First-principles data

FeNiSi4 in P4/mmm, no. 123
functional: PET-OMat-S (machine-learned potential)
C44: 54.30 GPa
Poisson's ratio νH in the Hill approximation: 0.365
vL (polycrystal): 6.446 km s⁻¹
isotropic aggregate VS: 2.975 km s⁻¹
θD from the mean sound velocity: 424.2 K